compound & space group & case & theory & result \\
\hline
Ga$_4$NP$_2$As & Cm & uniaxial strain ε = +1.5% along [001] & GFN1-xTB (tight binding) & strain energy 1.401 meV per atom; σ (uniaxial, tension positive) 1.477 GPa \\
In5GaAlP7 & R3m & -2.4% biaxial strain in the (0001) plane & PET-OMat-S (machine-learned potential) & strain energy 12.93 meV per atom; mean in-plane stress σ$_∥$ (positive = tensile) -3.565 GPa \\
tetragonal zircon BiVO4 & I41/amd & +1.6% biaxial strain in the (100) plane & MACE-MPA-0 (machine-learned potential) & strain energy 5.843 meV per atom; mean in-plane stress σ$_∥$ (positive = tensile) 3.780 GPa \\
Mg$_2$TiSiN$_4$ & Pmn2$_1$ & (001) plane strained biaxially by +1% & PBEsol & strain energy 1.816 meV per atom; mean in-plane stress σ$_∥$ (positive = tensile) 2.591 GPa \\
NaBaHgBi & F$\bar{4}$3m & +1.5% biaxial (111) strain at constant perpendicular cell length & PBEsol & strain energy 2.317 meV per atom; mean in-plane stress σ$_∥$ (positive = tensile) 0.865 GPa \\
C$_7$H$_6$FN$_3$O$_4$S$_2$ & P1 & (001) plane strained biaxially by +2.4% & r2SCAN+D3(BJ) & strain energy 0.736 meV per atom; mean in-plane stress σ$_∥$ (positive = tensile) 0.456 GPa \\
lithium nitrate & R$\bar{3}$c & uniaxial strain ε = +1.5% along [1$\bar{1}$00] & SevenNet-0+D3(BJ) (machine-learned potential) & strain energy 0.595 meV per atom; σ (uniaxial, tension positive) 1.310 GPa \\
ordered Ta$_{0.5}$Nb$_{0.5}$W$_3$ & P4/mmm & (001) plane strained biaxially by +1% & r2SCAN & strain energy 5.066 meV per atom; mean in-plane stress σ$_∥$ (positive = tensile) 5.253 GPa \\
SrHg2InBi & C2/m & -1% biaxial strain in the (010) plane & r2SCAN & strain energy 0.950 meV per atom; mean in-plane stress σ$_∥$ (positive = tensile) -0.539 GPa \\
YCo & Cmcm & uniaxial strain ε = -1% along [100] & PET-OMAD-S (machine-learned potential) & strain energy 0.350 meV per atom; σ (uniaxial, tension positive) -0.675 GPa \\
LaOs4As12 & Im-3 & -1.6% uniaxial strain along [111] & PET-OMat-S (machine-learned potential) & strain energy 2.931 meV per atom; σ (uniaxial, tension positive) -3.176 GPa \\
WV2O6 & P42/mnm & +1.5% uniaxial strain along [100] & PET-OMat-S (machine-learned potential) & strain energy 1.137 meV per atom; σ (uniaxial, tension positive) 2.181 GPa \\
Ba$_6$ZrO$_8$ & Fm$\bar{3}$m & [110]–[001] shear strain: +6.75% & r2SCAN & strain energy 12.00 meV per atom; τ 2.727 GPa \\
C$_2$H$_6$N$_{10}$S$_2$ & P$\bar{1}$ & (001) plane strained biaxially by -1% & rVV10 & strain energy 0.340 meV per atom; mean in-plane stress σ$_∥$ (positive = tensile) -0.496 GPa \\
ZnS & P3m1 & +2% biaxial strain in the (10-10) plane, other dimensions held & PET-OMAD-S (machine-learned potential) & strain energy 8.117 meV per atom; mean in-plane stress σ$_∥$ (positive = tensile) 3.250 GPa \\
ordered Cs$_{0.75}$Rb$_{0.25}$SnBi & Cm & uniaxial strain ε = -1.5% along [001] & PBEsol & strain energy 0.761 meV per atom; σ (uniaxial, tension positive) -0.387 GPa \\
N-diniobium pentoxide & C2/m & (001) plane strained biaxially by -3.6% & PET-OMat-S (machine-learned potential) & strain energy 42.52 meV per atom; mean in-plane stress σ$_∥$ (positive = tensile) -12.28 GPa \\
CoCuInSb & P2/m & uniaxial strain ε = +0.8% along [010] & MACE-MPA-0 (machine-learned potential) & strain energy 0.276 meV per atom; σ (uniaxial, tension positive) 0.599 GPa \\
AuCuFe2O4 & P-6m2 & -2.4% biaxial strain in the (0001) plane & PET-OMat-S (machine-learned potential) & strain energy 9.896 meV per atom; mean in-plane stress σ$_∥$ (positive = tensile) -5.405 GPa \\
Y$_7$Ni$_2$TeSe & Imm2 & uniaxial strain ε = +1% along [001] & r2SCAN+rVV10 & strain energy 0.589 meV per atom; σ (uniaxial, tension positive) 0.687 GPa \\
Nb$_4$Mn$_3$Fe & Pmmm & (010) plane strained biaxially by -1.6% & PET-OMat-S (machine-learned potential) & strain energy 7.401 meV per atom; mean in-plane stress σ$_∥$ (positive = tensile) -5.202 GPa \\
Mn$_4$FeNi$_3$ & Pmmm & uniaxial strain ε = +2% along [010] & SevenNet-0 (machine-learned potential) & strain energy 2.319 meV per atom; σ (uniaxial, tension positive) 3.110 GPa \\
Nb$_3$Au$_2$ & I4/mmm & uniaxial strain ε = -1.5% along [001] & PET-OMAD-S (machine-learned potential) & strain energy 2.358 meV per atom; σ (uniaxial, tension positive) -2.974 GPa \\
MoRu6Co & Cmm2 & -1.6% uniaxial strain along [010] & MACE-MPA-0 (machine-learned potential) & strain energy 5.590 meV per atom; σ (uniaxial, tension positive) -8.140 GPa \\